Calculated properties

reduced-density amorphous InGaZnO4 (ρ = 4.75 g cm⁻³), In atom (neighbours O at 2.06, 2.09, 2.18, 2.20 and 2.23 Å; nearest metal Zn at 2.95 Å; 6.76 Å from the defect) at an O vacancy holding one H (charge 0; as H on metal; the missing O was bonded to 1 In, 1 Ga and 1 Zn; nearest metals In at 1.7 Å, Zn at 2.2 Å, Zn at 3.2 Å, In at 3.4 Å and Ga at 3.4 Å) by HSE06 on r²SCAN geometries (remark: not checked against measurements; a learned potential made the glass; this method's Ga and In couplings were 30 to 70% too small in two measured radicals; the isotropic part lacks core polarization; this form is never the stable one in HSE06) → isotropic ¹¹⁵In hyperfine coupling 20.6 MHz, principal ¹¹⁵In hyperfine value (smallest in size) 20.4 MHz, principal ¹¹⁵In hyperfine value (middle in size) 20.5 MHz, principal ¹¹⁵In hyperfine value (largest in size) 20.9 MHz